Compound  Space group  System  Functional  Remark  Result  lab value
ScB2N3  Fmm2, No. 42  -  LDA  -  density of states within about 0.2 eV of the Fermi level 0.238 states/eV per atom  -
Ti2SiGe  C2/m  +5.4% shear strain between [001] and [010]  revTPSS  -  density of states within about 0.2 eV of the Fermi level 0.533 states/eV per atom; energy relative to the unstrained cell 7.554 meV/atom; shear stress 3.228 GPa  -
PdCo5  R32, No. 155  -3% uniaxial strain along [1-100]  LDA  -  density of states within about 0.2 eV of the Fermi level 0.896 states/eV per atom; spin polarisation near the Fermi level -64.51 %; largest spin moment on one atom 1.689 μB  -
NiCu2Co  Cm, No. 8  on the lattice of CoPt2Ni  PBEsol  -  density of states within about 0.2 eV of the Fermi level 1.076 states/eV per atom; mean Fermi velocity 2.362 10⁵ m/s; spin polarisation near the Fermi level -63.61 %; largest spin moment on one atom 1.777 μB  -
TaW2Co2  I4/mmm  -  PBE  -  density of states within about 0.2 eV of the Fermi level 1.143 states/eV per atom  -
Cr2VN3  P-6m2, No. 187  -  PBEsol  -  density of states within about 0.2 eV of the Fermi level 0.646 states/eV per atom  -
ordered Ta0.25Nb0.75C  Pmmm, No. 47  -1.5% uniaxial strain along [001]  PBEsol  -  density of states within about 0.2 eV of the Fermi level 0.343 states/eV per atom; uniaxial stress, positive in tension -7.175 GPa  -
Cd2SbCl  P3m1  -  PBE  -  density of states within about 0.2 eV of the Fermi level 0.203 states/eV per atom; mean Fermi velocity 4.148 10⁵ m/s  -
Zr2VN  P63/mmc  on the lattice of Zr2AlN  PBEsol  -  density of states within about 0.2 eV of the Fermi level 0.952 states/eV per atom; spin polarisation near the Fermi level 28.17 %; largest spin moment on one atom 1.282 μB  -
In2AsN  P-4m2  -3% biaxial strain in the (001) plane, other dimensions held  PBEsol  doubtful  density of states within about 0.2 eV of the Fermi level 0.178 states/eV per atom  -
PbSiCSn  Pmm2, No. 25  on the lattice of GeSiCSn  PBE  -  density of states within about 0.2 eV of the Fermi level 0.271 states/eV per atom  -
InSb  P4/mmm, No. 123  -  LDA  -  density of states within about 0.2 eV of the Fermi level 0.502 states/eV per atom; mean Fermi velocity 9.789 10⁵ m/s  -
C54-TiSi2  -  at 3 GPa  PBEsol  -  density of states within about 0.2 eV of the Fermi level 0.358 states/eV per atom; Drude plasma energy (mean over directions) 5.194 eV; resistivity times mean free path, ρλ (mean over directions) 12.10 10⁻¹⁶ Ω m²  TiSi2 (Fddd) at ambient pressure: plasma energy 4.2 eV (optical)
Al4N3P  P3m1, No. 156  -  PBEsol  -  density of states within about 0.2 eV of the Fermi level 0.064 states/eV per atom; shear modulus (Hill average) 71.83 GPa; Young's modulus (Hill average) 186.0 GPa; elastic constant C11 249.5 GPa; elastic constant C12 97.27 GPa; elastic constant C13 97.95 GPa  -
HfZrNbN3  P3m1  +4.5% uniaxial strain along [0001], other dimensions held  PBEsol  -  density of states within about 0.2 eV of the Fermi level 0.353 states/eV per atom; energy relative to the unstrained cell 30.57 meV/atom; uniaxial stress, positive in tension 19.07 GPa  -
NbReTe4  P-6m2, No. 187  at 4 GPa  LDA  -  density of states within about 0.2 eV of the Fermi level 0.808 states/eV per atom  -